{"compound": "K2Se", "space_group": "I4/mmm", "system": "neutral Se vacancy, under +1.5% of biaxial strain in the (001) plane, 24-atom cell, K-rich", "method": "MACE-MPA-0 (machine-learned potential)", "remark": "doubtful", "formation energy [eV]": 0.60}
{"compound": "cubic MgZnGa4O8", "space_group": "F-43m", "method": "WC", "hole mass (harmonic mean over directions) [m_e]": 2.352}
{"compound": "BN", "space_group": "F-43m", "system": "(110) surface, 14.0 Å film", "method": "DFT (PBEsol)", "ionization potential [eV]": 6.74}
{"compound": "orthorhombic CaZrSi2 (010) surface", "space_group": "Amm2", "system": "10.2 Å thick", "method": "DFT (PBE)", "work function [eV]": 3.59}
{"compound": "rock-salt cadmium monoxide (001) surface", "system": "7.2 Å thick", "method": "DFT (PBE)", "density of states within about 0.2 eV of the Fermi level [states/eV per atom]": 0.074}
{"compound": "TiN", "space_group": "P63/mmc", "system": "(10-10) surface, 5.0 Å film", "method": "DFT (PBE)", "work function [eV]": 3.20, "measured": "TiN (Fm-3m): work function = 3.74 eV"}
{"compound": "rhombohedral InAlCTe (11-20) surface", "space_group": "R3m", "system": "3.6 Å thick", "method": "DFT (PBE)", "ionization potential [eV]": 4.94}
{"compound": "alpha-V2O5", "space_group": "Pmmn", "method": "DFT (PBE)", "calculated band gap [eV]": 1.78, "measured": "band gap = 2.34 eV"}